Calculated properties

## clean W(110), reaction C5H14NSi* + H2 → SiMe3(NMe2) + H* at a full inhibitor layer of (dimethylamino)trimethylsilane (bound by SiMe3(NMe2) → SiC5H14N* + ½ H2; 2.0 per nm²), 1.48 nm² cell, gas at 10 Pa
transition-state theory on rev-vdW-DF2//r2SCAN+rVV10 results
remark: r2SCAN+rVV10 missed its lab check on layers' densities and losses; the loss may only thin the layer; the saddle may be that of another motion
log10 of the net rate per site in s⁻¹, ignoring competing reactions (150 °C): -3.8
log10 of the net rate per site in s⁻¹, ignoring competing reactions (250 °C): -0.6
log10 of the net rate per site in s⁻¹, ignoring competing reactions (350 °C): 0.9
log10 of the net rate per site in s⁻¹, ignoring competing reactions (450 °C): 1.3